BaI4 in P-1
functional: hybrid DFT (HSE06)
calculated band gap Eg: 2.26 eV

chalcopyrite CuGaS2 in I-42d
functional: r2SCAN+rVV10
mass density: 4.46 g/cm3
energy relative to competing phases: -82 meV/atom
energy of cohesion: 4.04 eV per atom
experiment: density = 4.35 g/cm³ (gallite, calculated from X-ray cell)

CoSSb in P2_13
functional: DFT (r2SCAN)
Wigner coherence term as a fraction of the total lattice thermal conductivity at 300 K (r2SCAN, Boltzmann transport): 1 %
highest-to-lowest directional ratio of lattice thermal conductivity κl at 300 K obtained by solving the BTE with r2SCAN force constants: 1.00
lowest directional κL at 300 K (r2SCAN, phonon BTE): 14.68 W/m-K
average phonon linewidth-to-frequency ratio at 300 K from the Boltzmann transport equation with r2SCAN: 0.4 %
κL along the highest-κ direction at 300 K (r2SCAN, BTE): 14.68 W/m-K
Λ at κ_cum/κL = 0.5 (r2SCAN phonon BTE, 300 K): 80.8 nm

ClHfInS4 in Pmmn
functional: r2SCAN+rVV10
mass density: 4.73 g/cm3
energy relative to competing phases: 23 meV/atom
energy of cohesion: 4.52 eV per atom

CoFeMn2Ni in Cmmm
functional: DFT (r2SCAN)
magnetic moment: 0.00 μB per atom

LaPtH3 in Cmcm
functional: r2SCAN+rVV10
majority-minus-minority spin polarisation of the current: 0.0 %
vF (rms): 5.28 10⁵ m/s
lowest intraband plasma frequency over all polarization directions: 2.42 eV
ρ0λ: 13.1 10⁻¹⁶ Ω m²
ρλ along the best axis: 9.1 10⁻¹⁶ Ω m²
resistivity times electron mean free path along the axis where the product is largest: 39.4 10⁻¹⁶ Ω m²

gamma-CMo in P-6m2
functional: DFT (r2SCAN)
mass density: 8.67 g/cm3
energy relative to competing phases: -60 meV/atom
energy of cohesion: 6.78 eV per atom
electronic DOS g(EF): 0.19 per eV per atom
experiment: density = 8.7 g/cm³ (γ, hexagonal)

AgO4Re in Pnma
functional: hybrid DFT (HSE06)
calculated smallest direct gap: 4.51 eV

Pd6Si2P in P-62m
functional: r2SCAN, from the optical spectrum
Drude plasma frequency: 4.32 eV

Co2LiP2 in I4/mmm
functional: DFT (r2SCAN)
mass density: 5.06 g/cm3
energy relative to competing phases: -21 meV/atom
energy of cohesion: 4.18 eV per atom
electronic DOS g(EF): 0.43 per eV per atom

Al12O21Sr8Te2 in Cm
functional: DFT (r2SCAN)
magnetic moment: 0.00 μB per atom

AuCs2F in Pmmm
functional: r2SCAN+rVV10
mass density: 6.16 g/cm3
energy relative to competing phases: 20 meV/atom
energy of cohesion: 3.16 eV per atom

LuYAg2 in Fm-3m
functional: anisotropic Eliashberg theory in r2SCAN
Tc (anisotropic Eliashberg, r2SCAN): 0.0 K

Br4CdLi2 in I-42m
functional: r2SCAN+rVV10
calculated smallest direct gap: 3.87 eV

NNaO in P-1
functional: DFT (r2SCAN)
calculated band gap Eg: 2.73 eV

AsKZn in P6_3/mmc
functional: DFT (r2SCAN)
calculated band gap Eg: 0.82 eV